DFT results

crystal  symmetry  functional  result
InGaI2  Amm2, no. 38  r²SCAN+rVV10  frequency of the softest optical mode at the Brillouin-zone center -29 cm^-1; highest phonon frequency at Γ with the non-analytical term correction 131 cm^-1
Re2O5(SO4)2  Pbcm, no. 57  r²SCAN+rVV10  mass per unit volume 5.02 g cm⁻³; energy relative to the most stable decomposition products -57 meV atom⁻¹; cohesive energy (E_coh) 4.96 eV/atom
BeHCO  P-3m1, no. 164  HSE06 hybrid DFT  computed direct gap E_g^dir 5.32 eV
LiGaAl  I4mm, no. 107  r2SCAN meta-GGA  bandwidth of hyperbolic dispersion 0.00 eV; C* value in CIELAB colour space 5; color coordinate L* 88; colour coordinate a* 0.00; b* value -5; smallest eigenvalue of the plasma frequency tensor 5.48 eV
Bi2MgSe4  I-4m2, no. 119  HSE06 hybrid DFT  computed energy band gap 0.71 eV
Ag2Cd5In4Se12  I-4, no. 82  r²SCAN+rVV10  mean atomic volume 28.2 Å^3/atom
KLiSeO3  Cc, no. 9  at 0 K, LDA  maximum clamped Pockels coefficient r^S 3.27 pm/V; max. n³r^S 14.3 pm/V; maximum ratio of clamped n³r to the dielectric constant in the field direction 2.21 pm/V
AlSiP3  Pnma, no. 62  r2SCAN meta-GGA  computed direct gap E_g^dir 1.51 eV
LiAu2I3  C2221, no. 20  r²SCAN+rVV10  mass per unit volume 6.72 g cm⁻³; cohesive energy (E_coh) 2.66 eV/atom
Sr3Cu2As2F2  R-3m  r2SCAN meta-GGA  enthalpy of formation -2.01 eV/atom
LiSn2As3  Cmc21, no. 36  r2SCAN meta-GGA  enthalpy of formation -0.26 eV/atom
RaBiO2Br  Cmcm, no. 63  r²SCAN+rVV10  mean atomic volume 24.0 Å^3/atom